{"compound": "trigonal PtCdCl₆", "space_group": "P3̄1c", "method": "hybrid DFT (HSE06)", "computed band gap E_g [eV]": 3.4}
{"compound": "triclinic Zn₃Fe₉P₈O₃₂", "space_group": "P1̄", "method": "hybrid DFT (HSE06)", "computed band gap E_g [eV]": 3.8}
{"compound": "tetragonal Nb₂NdPrO₈", "space_group": "I4̄", "method": "hybrid DFT (HSE06)", "remark": "4f levels left out", "computed band gap E_g [eV]": 5.7}
{"compound": "monoclinic Au₆PtMn₂", "space_group": "C2/m", "method": "DFT (r2SCAN)", "computed band gap E_g [eV]": 0.0}
{"compound": "MgTcF6", "space_group": "P-31c", "method": "hybrid DFT (HSE06)", "computed band gap E_g [eV]": 4.5}
{"compound": "CuSe6F2", "space_group": "P-1", "method": "hybrid DFT (HSE06)", "computed band gap E_g [eV]": 1.6}
{"compound": "triclinic C₂₀H₁₄Co", "space_group": "P1̄", "method": "r2SCAN+rVV10", "computed band gap E_g [eV]": 0.7}
{"compound": "monoclinic Zn₂LiNaCl₆", "space_group": "C2/c", "method": "hybrid DFT (HSE06)", "computed band gap E_g [eV]": 5.6}
{"compound": "orthorhombic Zn₂MgSrF₈", "space_group": "Cmmm", "method": "DFT (r2SCAN)", "computed band gap E_g [eV]": 5.5}
{"compound": "cubic Mg₃CuK₄F₁₂", "space_group": "Im3̄m", "method": "hybrid DFT (HSE06)", "computed band gap E_g [eV]": 4.5}
{"compound": "cubic ZrHf₃N₃", "space_group": "I4̄3m", "method": "hybrid DFT (HSE06)", "computed band gap E_g [eV]": 0.0}
{"compound": "C2H5CdN3O5S", "space_group": "P-1", "method": "r2SCAN+rVV10", "computed band gap E_g [eV]": 5.1}
{"compound": "tetragonal Zn₂CdMgO₄", "space_group": "I4̄2m", "method": "GW (G0W0@r2SCAN)", "computed band gap E_g [eV]": 2.9}
{"compound": "monoclinic BiRb₃Cl₆", "space_group": "P2₁/c", "method": "hybrid DFT (HSE06)", "computed band gap E_g [eV]": 5.1}
{"compound": "trigonal MgSr₂BaSi₂O₈", "space_group": "P3̄m1", "method": "hybrid DFT (HSE06)", "computed band gap E_g [eV]": 6.7}
{"compound": "BH3Se", "space_group": "Pmc21", "method": "hybrid DFT (HSE06)", "computed band gap E_g [eV]": 5.5}
{"compound": "Sr2ZnRuO6", "space_group": "I4/m", "method": "hybrid DFT (HSE06)", "computed band gap E_g [eV]": 0.5}
{"compound": "cubic Nb₃PuBa₄O₁₂", "space_group": "Im3̄m", "method": "hybrid DFT (HSE06)", "computed band gap E_g [eV]": 0.0}
{"compound": "monoclinic MnHoTeO₆", "space_group": "C2/c", "method": "hybrid DFT (HSE06)", "remark": "4f levels left out", "computed band gap E_g [eV]": 3.2}
{"compound": "orthorhombic FeCm₂SbO₇", "space_group": "Imma", "method": "hybrid DFT (HSE06)", "computed band gap E_g [eV]": 3.2}
{"compound": "Sr6N3Br2Cl", "space_group": "P-3m1", "method": "hybrid DFT (HSE06)", "computed band gap E_g [eV]": 2.9}
{"compound": "triclinic K₂Mg[B₆O₇(OH)₆]₂·4H₂O", "space_group": "P1̄", "method": "DFT (r2SCAN)", "computed band gap E_g [eV]": 6.3}
{"compound": "tetragonal Cu₄ULuSi₄", "space_group": "P4/mmm", "method": "DFT (r2SCAN)", "computed band gap E_g [eV]": 0.0}
{"compound": "tetragonal chromium mononitride", "space_group": "I4₁md", "method": "hybrid DFT (HSE06)", "computed band gap E_g [eV]": 0.0}